Compound, Symmetry, Method, Remark, top zone-centre optical mode [cm⁻¹]
MgRu2O6, P42/mnm, PBEsol+U, without LO-TO splitting, 771
rutile nickel fluoride, -, PBEsol+U, without LO-TO splitting, 525
MgZn2N2, P-3m1, r2SCAN, without LO-TO splitting, 448
Cs2LiLa(BO3)2, Pbcm, r2SCAN, without LO-TO splitting, 1344
BiRuF6, R-3, r2SCAN, without LO-TO splitting, 557
KAlSi3O8, P-1, r2SCAN, without LO-TO splitting, 1145
Bi2CoSnO6, P21/c, r²SCAN+U, without LO-TO splitting, 599
BiAlTeO6, P312, r2SCAN, without LO-TO splitting, 720